Computed values

Q: What does r2SCAN+rVV10 give for the reaction SiH3CH3(g) → SiH2CH3* + H* (dissociative adsorption) at the two atoms of one dimer (bare Ge and bare Ge) on clean (001) surface of silicon with 2×1 periodicity (2.36 nm² cell)?
A: The d(Si–Ge) at the TS (bond formed) is 2.75 angstrom, the d(H–Ge) at the TS (bond formed) is 1.64 angstrom, the TS bond length of the Si–H bond that is cleaved is 1.83 angstrom and the lower bound on ν‡ (imaginary mode, absolute value) is 256 cm-1.

Task: estimate the r2SCAN-D4//ωB97X-D3(BJ) result for the gas-phase reaction e + CF3CO → CF3C + O⁺ + 2e (parent molecule: trifluoroacetyl radical) (remark: not checked against measurements).
Answer: thermochemical threshold at 0 K 21.89 eV

Q: What does harmonic transition-state theory on RPBE//rev-vdW-DF2 give for Al(C2H5)3F* + RuF4* → Al(C2H5)2F* + Ru(C2H5)F4* on RuAl(100) (Al termination) (remark: the barrier may be too low, as DFT didn't follow the whole path)?
A: The base-10 logarithm of the per-site forward rate constant in s⁻¹ at 200 °C and unit coverages is -0.5, the base-10 logarithm of the per-site forward rate constant in s⁻¹ at 300 °C and unit coverages is 1.9, the base-10 logarithm of the per-site forward rate constant in s⁻¹ at 400 °C and unit coverages is 3.6 and the log10 of the reverse rate constant in s⁻¹ at 300 °C, per site at unit coverages is 2.1.

Q: What does rev-vdW-DF2 give for the band of the twist of NH2 bonded to Hf and Si (the higher in wavenumber of 2 such; one mode per cell) at the reacting site after the step N-H* + HfCl4 → N-HfCl3* + HCl on α-cristobalite SiO2(101) surface with 4.9 NH2/nm² (1.6 nm² cell) (remark: not checked against measurements; one of several forms of this termination; the product may have lower forms)?
A: The integrated IR absorption intensity per cell, polarised along the surface normal is 8.0 km/mol.

Q: What does a mean-field microkinetic model on optB88-vdW//rev-vdW-DF2 (worse than guessing on published processes) give for the Ru(chd)(CO)3/O2 thermal ALD process for Ru on Ru(0001) (doses: 10 Pa for 2 s then 100 Pa for 10 s, with 5 s purges, chd: 1,3-cyclohexadiene) (remark: this model missed its lab check; the model has no sink for the precursor's carbon, so any that stays limits growth; unlimited, CVD-like growth from an endless supply of gas)?
A: The net Ru growth per cycle at 100 °C is 8.2 atoms/nm².

Q: What does PBEsol on r2SCAN geometries give for one impact of a neutral 15 eV He atom on bare W(100) (incident along the normal, on a line that passes 1.63 Å from W at the top and 1.06 Å from W 1.5 Å below the top, slab at 0 K, at the moment of the greatest force on the projectile) (remark: not checked against measurements; one trajectory, not a mean)?
A: The PE vs. resting slab + distant projectile is 12.46 eV.

Q: What does transition-state theory on ωB97M-V//r2SCAN+rVV10 give for the etch step (*Si)3SiH + HF(g) + H2O(g) → (*Si)3SiF + H2(g) + H2O(g) (HF replacing H, with H2O as the proton's relay) on Si(111), with one H on each top Si atom (1.15 nm² cell) (remark: r2SCAN+rVV10 missed its lab check on barriers)?
A: The log10 k (k in s⁻¹) at 25 °C, starting from the adsorbed state is -11.3, the log10 k (k in s⁻¹) at 250 °C, starting from the adsorbed state is -2.0 and the log10 k (k in s⁻¹) at 600 °C, starting from the adsorbed state is 2.8.

Q: What does r2SCAN+rVV10 give for the reaction MoO2Cl2 → MoO2Cl* + Cl* at a full inhibitor layer of butylphosphonic acid (bound by BuPO3H2 → PC4H10O3* + ½ H2; 5.6 per nm²), less one molecule per cell, on bare TiN(100) (1.78 nm² cell)?
A: The partial charge of the reacting Ti atom at the transition state from Bader analysis is 1.94 e, the partial charge of the reacting Mo atom at the transition state from Bader analysis is 2.23 e and the partial charge of the reacting Cl atom at the transition state from Bader analysis is -0.69 e.

Task: estimate the r2SCAN + Kubo-Greenwood on PBEsol geometries result for Al randomly substituted for Ni in AlNi [Pm-3m] (11.8 per 100 lattice sites, or 24% of the Ni sites, atoms at rest, averaged over directions) (remark: not checked against measurements; a cell changed shape, which a film might not allow).
Answer: residual (zero-temperature) resistivity 43.9 uOhm cm and ρ_res/c (c = defect concentration) 3.7 μΩ cm per % of sites

Task: estimate the r2SCAN ΔSCF result for an O atom (bonded to 1 H at 0.97 Å, 1 Ti at 2.20 Å and 2 Hf at 2.33 to 2.35 Å; bonded to the added H; 2.1 Å into the amorphous HfO2 from the electrode's outer plane) at H on O's site (2.6 Å into the amorphous HfO2 from the electrode's outer plane) in a stack of a-HfO2 between two TiN(001) contacts (5.2 extra O/nm²) (remark: atoms' shifts narrowly missed their lab check; one small model of the interface; the stack has a lower, rebuilt form; atoms move off their sites; the oxide's binding energies are probably too high).
Answer: O 1s binding energy relative to the Fermi level, calibrated to one measured line 531.90 eV

Task: estimate the PBEsol on HSE06 geometries result for C on O's site in β-Ga2O3 [C2/m] (charge +1, spin 1/2, on the O site with 3 Ga at a mean 1.87 Å, about Cs symmetry, nucleus: O with 1 C at 1.45 Å and 2 Ga at 1.99 to 2.00 Å, 1.45 Å from the atom with the most spin) (remark: this charge is never the stable one).
Answer: isotropic ¹⁷O hyperfine constant A_iso -2.70 MHz, electron–nuclear dipolar coupling constant T for ¹⁷O (A∥ = A_iso + 2T) -11.4 MHz, ¹⁷O CQ -6.86 MHz and local spin population from Voronoi analysis 0.066 electrons

Q: What does r2SCAN + Kubo-Greenwood on PBEsol geometries give for randomly placed Al atoms on Cu sites in Cu3Al [Pmmn] (6.2 per 100 lattice sites, or 8% of the Cu sites, atoms at rest, averaged over directions) (remark: not checked against measurements)?
A: The residual (zero-temperature) resistivity is 11.2 uOhm cm and the ρ_res/c (c = defect concentration) is 1.8 μΩ cm per % of sites.

Q: What does HSE06 ΔSCF give for a Si atom (bonded to 3 O at 1.61 to 1.64 Å and 1 C at 1.90 Å; 2.4 Å from the defect's centre; 1.2 Å into the amorphous SiO2 from the interface at the C face (000-1) of 4H-SiC) at interstitial C (charge -1; spin moment 1 μB; 1.8 Å into the amorphous SiO2 from the interface at the C face (000-1) of 4H-SiC) in a stack of 4H-SiC with SiO2 films on its polar faces (remark: atoms' shifts narrowly missed their lab check; one small model of the interface; the mean of any spin-split line; the frozen core made Si's shifts 12% too large in test molecules; includes this model's interface dipole)?
A: The Si 2p core-level shift relative to the mean binding energy inside defect-free 4H-SiC is 0.65 eV.

Q: What does PBEsol give for monoclinic (P21/c) Hf0.5Zr0.5O2 with Si on 9.38% of the cation sites (stress-free, one quasi-random Zr15Hf14Si3O64 cell) (remark: not checked against measurements; the monoclinic phase is strongly distorted)?
A: The energy relative to the polar orthorhombic Pca2_1 phase is -53.0 meV per formula unit.

Task: estimate the DD-PBE0 on HSE06 geometries result for a Sn vacancy (VSn) in tetragonal rutile O2Sn (charge -1, spin 1/2, about C1 symmetry) (remark: the state is in doubt).
Answer: total spin-up minus spin-down population of the O atoms 1.00 electrons and total spin-up minus spin-down population of the Sn atoms 0.00 electrons

Task: estimate the r2SCAN+rVV10 result for single Rh atom on freestanding pristine monolayer 1H-MoTe2 (at its deepest site).
Answer: normal distance to the central plane of the 2D layer 0.00 angstrom, q_Bader(Rh) -0.37 e, Hirshfeld magnetic moment of Rh 0.04 μB, N↑ − N↓ 1 μB, distance of closest approach between Rh and Mo atoms 2.49 angstrom and distance of closest approach between Rh and Te atoms 2.57 angstrom

Q: What does B2GP-PLYP-D3(BJ)//ωB97X-D3(BJ) give for the dissociative attachment process e + GeBrI → Br + GeI⁻ in the gas phase (remark: not checked against measurements)?
A: The thermochemical threshold at 0 K is 1.92 eV.

Q: What does LC-ωPBE-D3(BJ)/SMD//B3LYP-D4 give for the aqueous cleavage of the Si-H bond of Si(GeH3)(OH)2-H (a cluster model of SiGe) by F⁻ (3 further explicit waters, etchant at 1 mol/L, associative path) (remark: this method missed its lab check)?
A: The G_rel of the product complex (25 °C, reference: infinitely separated reactants) is -52.7 kJ/mol.

Q: What does LAK + Landauer transport give for W substitutionals on Ti sites at the (113) TB in C54 TiSi2 (2.79 solute atoms per nm², with a the shortest axis and c the longest) (remark: the same calculation in r2SCAN missed its lab check on pure metals' clean boundaries; the solute hardly binds there; the solute's site lies off the boundary plane; may not be converged)?
A: The ΔγGB (specific resistance change from the clean GB) is 0.37 fΩ m², the resistance-area product is 2.03 fΩ m², the mean electron reflectivity is 55.1 % and the Landauer conductance per unit area is 0.2712 ×10¹⁵ S/m².

Q: What does HSE06 on r2SCAN geometries give for a Ga atom (bonded to 4 O; 3.94 Å from the defect) at interstitial H (charge -1; as H on metal; nearest metals In at 1.7 Å, Zn at 2.7 Å, In at 2.7 Å, Zn at 3.9 Å and Ga at 3.9 Å) in amorphous InGaZnO4 of low density (5.53 g/cm³) (remark: such values missed their lab check; a learned potential made the glass; usually not the lowest form at this charge; includes a lasting rearrangement of the glass)?
A: The ⁷¹Ga NMR quadrupolar coupling parameter C_Q is 11.4 MHz.

Q: What does rev-vdW-DF2 give for Al(N(CH3)2)(CH3)2 adsorbed on Mo(321) (remark: this method missed its lab check; some starts fell apart, so it may be short-lived)?
A: The adsorption energy (negative values indicate binding) is -3.02 eV and the E_f (vs. Al(s), CH4(g), NH3(g), H2(g)) is -0.18 eV.

Q: What does r2SCAN-D4/SMD//B3LYP-D4 give for the aqueous cleavage of the Si-O bond of Si(OH)2-O in the ring Si(OH)2O(SiH2O) (a cluster model of strained SiO2) by acid hydrolysis with H3O⁺ (3 further explicit waters, etchant at 1 mol/L, associative path) (remark: this method missed its lab check; probably too high, as the hydronium must stay beside the bond)?
A: The G_rel of the product complex (25 °C, reference: infinitely separated reactants) is -66.4 kJ/mol.

Task: estimate the HSE06 result for Nb on Si's site in 4H-SiC [P63mc] (on the 2a site with 4 C neighbours at a mean 1.88 Å) (remark: less sure for a partly filled d or f shell; the host's gap may be too narrow).
Answer: ε(0/+) − Ev 2.09 eV, Ec − ε(0/+) 1.04 eV, ε(-/0) − Ev 2.78 eV and Ec − ε(-/0) 0.36 eV

Q: What does DD-PBE0 on HSE06 geometries give for Si on Hf's site next to interstitial N in monoclinic HfO2 [P21/c] (charge 0, spin 1/2, about C1 symmetry, nucleus: Hf with 7 O at 2.03 to 2.36 Å and 1 N at 2.77 Å, 2.77 Å from the atom with the most spin) (remark: this charge is never the stable one; the isotropic part lacks core polarization)?
A: The ¹⁷⁷Hf isotropic hyperfine parameter a_iso is 23.0 MHz and the dipolar ¹⁷⁷Hf hyperfine coupling constant T (A∥ = a_iso + 2T) is 2.68 MHz.